Simulation summary

Task: estimate the r²SCAN result for iodine trapped by the aluminum vacancy in Ni2Al3 (P-3m1) (the lowest of the inequivalent Al sites) (remark: not checked against measurements; the lowest interstitial has a host atom off its site, which may take a high barrier to reach; in the undisturbed crystal it would dissolve less, bind to vacancies much more strongly and perhaps move faster; includes the vacancy's move to another kind of site).
Answer: base-10 logarithm of the number of vacancies per host atom needed to bind half of the iodine atoms at 100 °C -56.8, base-10 logarithm of the number of vacancies per host atom needed to bind half of the iodine atoms at 400 °C -31.4 and base-10 logarithm of the number of vacancies per host atom needed to bind half of the iodine atoms at 800 °C -19.6

Task: estimate the r2SCAN-D4//ωB97X-D3(BJ) result for the reactant complex of the gas-phase abstraction Mo(PhMe)2 + OH → Mo(cyclo[C(CH2)CHCHCHCHCH])(PhMe) + H2O (doublet) (remark: not checked against measurements).
Answer: H − H(separated reactants) at 298 K -109.1 kJ mol⁻¹

Task: estimate the r2SCAN+rVV10 result for the reaction Ga-O + NH3 → Ga-NH2 + H-O of one molecule with one Ga-O bond in amorphous Ga2O3 (at one 1.79 Å bond picked for a low transition state and for a low product, with the attacked Ga bonded to 4 O, and the leaving O to 2 Ga at an angle of 103° to the bond) (remark: barely checked against measurements; a learned potential made the glass; other bonds change too; probably about 0.2 eV too low, to judge by coupled cluster on molecules; the search is unsure in glasses with a metal; the attacked bond doesn't fully break).
Answer: ΔE‡ relative to the molecule's lowest minimum beside the bond 0.85 eV

Task: estimate the r2SCAN molecular dynamics result for one impact of a neutral 75 eV Ar atom on surface-fluorinated monoclinic HfO2(-111) (F areal density 18.3 nm⁻²) (incident along the normal, aimed at a point 0.1 Å from the middle of the widest gap between the top atoms, on a line that passes 1.73 Å from F 1.0 Å above the top and 1.85 Å from F 0.3 Å above the top, slab at 0 K, depths below the host's highest atom, negative above it) (remark: one trajectory, not a mean).
Answer: Ek(slab) after 25.5 fs 31.44 eV, Ek(slab) after 36.9 fs 39.48 eV, Ek(slab) after 44.3 fs 35.74 eV, Ek(slab) after 51.9 fs 32.35 eV, Ek(slab) after 65.8 fs 27.39 eV and Ek(slab) after 107.9 fs 21.42 eV

Task: estimate the rev-vdW-DF2 result for the reaction Si3H8* + F* → SiH3SiH2SiH2* + HF* on Si-terminated IrSi(011) (axes b < a < c) precovered with 5.1 F per nm² (1.57 nm² cell) (remark: this method missed its lab check on clean surfaces' barriers; the barrier may be too high, as the path starts above the reactants' lowest state; the layer rearranges into a higher form than its reference, and a lower one may exist; only an estimate, as no saddle converged; further bonds break past the saddle).
Answer: reverse activation barrier from the separately adsorbed products 1.96 eV

Task: estimate the PBEsol result for vanadium atoms randomly occupying titanium lattice sites in titanium disilicide (Fddd) (11.9 per 100 lattice sites, or 36% of the Ti sites).
Answer: electronic density of states at the Fermi energy, N(EF) 0.24 states/(eV atom)

Q: What does HSE06 give for near-interfacial H_i defect in an a-La2O3/a-SiO2 stack (2.8 Å into the amorphous La2O3 from interface 1, bonded to 1 La + 1 O at charge +1, bonded to 4 La at charge -1) (remark: one site in one model; shallow levels aren't counted; its depth differs with its charge)?
A: The energetically favored charge state with the Fermi level at the top of the valence band of amorphous La2O3 is 1 e and the stable defect charge for the Fermi level at the bottom of the conduction band of amorphous La2O3 is -1 e.

Task: estimate the ωB97M-V//ωB97X-D3(BJ) result for the gas-phase ion-pair formation e⁻ + TeMe(NEt2) → TeMe⁻ + NEt2⁺ (rearranged) + e⁻ (remark: not checked against measurements).
Answer: thermochemical onset at 0 K 5.10 eV